Computed values

Crystal & System & Method & Remark & Result \\
\hline
SiF3 adsorbed on Si-terminated IrSi(011) (axes b < a < c) & - & rev-vdW-DF2 & - & minimum bond length from adsorbed-species silicon to surface iridium 2.33 angstrom; F–Si bond distance in the adsorbate 1.61 angstrom \\
SiH$_{3}$ adsorbed on the Ir(111)(2×2)-O surface with O in fcc hollows at 1/4 ML & undissociated, 0.98 molecules/nm² & vdW-DF2 & at best metastable, as a reacted form is lower in r2SCAN+rVV10 & min. d(Si–Ir), adsorbate Si to surface Ir 2.46 angstrom \\